Computed values

When N_i at the Si-terminated core of the Lomer dislocation in SiC in F-43m, No. 216 (Burgers vector 1/2⟨110⟩, line along ⟨110⟩, glide plane (001), core structure: 5/7 ring, one defect per 12.3 Å of line) is calculated with r2SCAN meta-GGA (remark: this method missed its lab check in Si; may be much too strong, as the cell's other dislocations add to the shear; the crystal between the cell's cores is strongly sheared), the segregation energy from the bulk (charge state +1) to the dislocation core (charge state 0), Fermi level at mid-gap, sign chosen so that positive means attraction is 4.11 eV, the dislocation binding energy of the defect with charge +3, positive if attractive is 4.24 eV, the dislocation binding energy of the defect with charge +2, positive if attractive is 3.91 eV, the dislocation binding energy of the defect with charge +1, positive if attractive is 3.91 eV and the dislocation binding energy of the defect with charge 0, positive if attractive is 3.98 eV. We ran optB86b-vdW on r²SCAN geometries on niobium incorporated on the scandium sublattice in AlSc in Pm-3m, No. 221 (remark: not checked against measurements) and found that its Nb impurity formation energy, referenced to bulk Nb and bulk Sc is 1.15 eV.